compound	space group	case	functional	remark	result
C	Fd-3m	W on C's site, charge -1, 1 unpaired electron, no free-carrier scattering, 1e20 defects/cm³	PBEsol (partly with r2SCAN force constants) + T-matrix and Boltzmann transport	the same calculation in r2SCAN missed its lab check on dopants that give free carriers; leaves out scattering by the defect's spin or reorientation; rough, as its electronic state depends on the k-points; rough, as its distortion may be an artifact of one k-point; the force constants are rough; sensitive to a small gap between the defect's levels	mean phonon-defect scattering rate from the mass change alone (4 THz) 30 ns⁻¹; mean phonon-defect scattering rate from the mass change alone (6 THz) 1500 ns⁻¹; mean phonon-defect scattering rate from the mass change alone (8 THz) 210 ns⁻¹; mean phonon-defect scattering rate from the mass change alone (12 THz) 71 ns⁻¹; mean phonon-defect scattering rate from the mass change alone (16 THz) 54 ns⁻¹; mean phonon-defect scattering rate from the mass change alone (24 THz) 80 ns⁻¹
2H-aluminium nitride	-	Ti-on-Al substitution, defect charge -1, spin moment 2 μ_B, concentration 1·10²⁰ cm⁻³, neglecting scattering by free electrons and holes	r2SCAN + T-matrix and Boltzmann transport	this method missed its lab check on dopants that give free carriers; leaves out scattering by the defect's spin or reorientation	mean phonon-defect scattering rate from the mass change alone (2 THz) 0.073 ns⁻¹; mean phonon-defect scattering rate from the mass change alone (3 THz) 0.43 ns⁻¹; mean phonon-defect scattering rate from the mass change alone (4 THz) 1.7 ns⁻¹; mean phonon-defect scattering rate from the mass change alone (6 THz) 21 ns⁻¹; mean phonon-defect scattering rate from the mass change alone (8 THz) 42 ns⁻¹; mean phonon-defect scattering rate from the mass change alone (12 THz) 32 ns⁻¹
4H-carborundum	P63mc	Ta-on-C substitution, 4H phase, k site of the C sublattice, net charge +3, off-center relaxation of Ta to a vacancy–interstitial-type geometry, N_def = 1 x 10^20 cm^-3, no phonon scattering by free electrons or holes	HSE06 (partly with r2SCAN force constants) + T-matrix and Boltzmann transport	the same calculation in r2SCAN missed its lab check on dopants that give free carriers; from a small supercell, whose images affect the defect strongly	mean phonon-defect scattering rate from the mass change alone (2 THz) 4.1 ns⁻¹; mean phonon-defect scattering rate from the mass change alone (3 THz) 49 ns⁻¹; mean phonon-defect scattering rate from the mass change alone (4 THz) 660 ns⁻¹; mean phonon-defect scattering rate from the mass change alone (6 THz) 150 ns⁻¹; mean phonon-defect scattering rate from the mass change alone (8 THz) 64 ns⁻¹; mean phonon-defect scattering rate from the mass change alone (12 THz) 80 ns⁻¹
beta-gallium sesquioxide	-	Cd-on-Ga substitution, octahedral Ga site, -1 charge state, free-carrier scattering neglected, defect concentration 1×10²⁰ cm⁻³	HSE06 (partly with r2SCAN force constants) + T-matrix and Boltzmann transport	the same calculation in r2SCAN missed its lab check on dopants that give free carriers; the longest shear waves are probably too slow	mean phonon-defect scattering rate from the mass change alone (1 THz) 0.032 ns⁻¹
zinc-blende gallium monoarsenide	F-43m	Ir-on-Ga substitution, 1 × 10²⁰ cm⁻³ defects in the +1 charge state, 1 unpaired electron each, excluding scattering by free carriers	r2SCAN + T-matrix and Boltzmann transport	this method missed its lab check on dopants that give free carriers; leaves out scattering by the defect's spin or reorientation; rough, as its electronic state depends on the k-points	mean phonon-defect scattering rate from the mass change alone (0.5 THz) 0.037 ns⁻¹; mean phonon-defect scattering rate from the mass change alone (1 THz) 1.0 ns⁻¹; mean phonon-defect scattering rate from the mass change alone (1.5 THz) 21 ns⁻¹; mean phonon-defect scattering rate from the mass change alone (2 THz) 62 ns⁻¹; mean phonon-defect scattering rate from the mass change alone (3 THz) 24 ns⁻¹; mean phonon-defect scattering rate from the mass change alone (4 THz) 8.7 ns⁻¹
rutile SnO2	P42/mnm	P on O's site, charge +3, P relaxed off the site, like an interstitial beside a vacancy, no free-carrier scattering, 1e20 defects/cm³	r2SCAN + T-matrix and Boltzmann transport	this method missed its lab check on dopants that give free carriers	mean phonon-defect scattering rate from the mass change alone (1.5 THz) 0.012 ns⁻¹; mean phonon-defect scattering rate from the mass change alone (2 THz) 0.037 ns⁻¹; mean phonon-defect scattering rate from the mass change alone (3 THz) 0.19 ns⁻¹; mean phonon-defect scattering rate from the mass change alone (4 THz) 1.7 ns⁻¹; mean phonon-defect scattering rate from the mass change alone (6 THz) 22 ns⁻¹; mean phonon-defect scattering rate from the mass change alone (8 THz) 9.8 ns⁻¹
IGZO (ZnInGaO4)	R3m	As-on-Ga substitution, ordered host, 1×10²⁰ defects per cm³ in charge state +2, excluding free-carrier scattering	r2SCAN + T-matrix and Boltzmann transport	this method missed its lab check on dopants that give free carriers; the real, disordered material conducts heat much less well	mean phonon-defect scattering rate from the mass change alone (1.5 THz) 0.0032 ns⁻¹
wurtzite zinc monoxide	-	Pt-on-Zn substitution, q = 0, 2 unpaired spins, Pt displaced off-site, N_d = 1×10²⁰ cm⁻³	PBEsol (partly with r2SCAN force constants) + T-matrix and Boltzmann transport	the same calculation in r2SCAN missed its lab check; leaves out scattering by the defect's spin or reorientation; sensitive to a small gap between the defect's levels	mean phonon-defect scattering rate from the mass change alone (1.5 THz) 11 ns⁻¹; mean phonon-defect scattering rate from the mass change alone (2 THz) 94 ns⁻¹; mean phonon-defect scattering rate from the mass change alone (3 THz) 28 ns⁻¹; mean phonon-defect scattering rate from the mass change alone (4 THz) 23 ns⁻¹
zinc telluride (ZnTe)	F-43m	P-on-Zn substitution, +1 charge state, 1 × 10²⁰ defects per cm³, excluding phonon scattering by free carriers	HSE06 (partly with r2SCAN force constants) + T-matrix and Boltzmann transport	the same calculation in r2SCAN missed its lab check on dopants that give free carriers; from a small supercell, whose images affect the defect strongly	mean phonon-defect scattering rate from the mass change alone (0.5 THz) 0.0068 ns⁻¹; mean phonon-defect scattering rate from the mass change alone (1 THz) 0.17 ns⁻¹; mean phonon-defect scattering rate from the mass change alone (1.5 THz) 2.2 ns⁻¹; mean phonon-defect scattering rate from the mass change alone (2 THz) 8.5 ns⁻¹
bixbyite In2O3	Ia-3	Pb on In's site, C2-symmetric In site, charge +1, no free-carrier scattering, 1e20 defects/cm³	HSE06 (partly with r2SCAN force constants) + T-matrix and Boltzmann transport	the same calculation in r2SCAN missed its lab check on dopants that give free carriers	mean phonon-defect scattering rate from the mass change alone (0.5 THz) 0.0098 ns⁻¹; mean phonon-defect scattering rate from the mass change alone (1 THz) 0.17 ns⁻¹; mean phonon-defect scattering rate from the mass change alone (1.5 THz) 1.1 ns⁻¹; mean phonon-defect scattering rate from the mass change alone (2 THz) 5.6 ns⁻¹; mean phonon-defect scattering rate from the mass change alone (3 THz) 34 ns⁻¹; mean phonon-defect scattering rate from the mass change alone (4 THz) 31 ns⁻¹
ZB indium monoarsenide	-	La-on-In substitution, neutral, defect concentration 1 × 10²⁰ cm⁻³	PBEsol (partly with r2SCAN force constants) + T-matrix and Boltzmann transport	the same calculation in r2SCAN missed its lab check; from a small supercell, whose images affect the defect strongly; the host's gap nearly or wholly closes in this functional	mean phonon-defect scattering rate from the mass change alone (0.5 THz) 0.0036 ns⁻¹; mean phonon-defect scattering rate from the mass change alone (1 THz) 0.15 ns⁻¹; mean phonon-defect scattering rate from the mass change alone (1.5 THz) 2.7 ns⁻¹; mean phonon-defect scattering rate from the mass change alone (2 THz) 1.7 ns⁻¹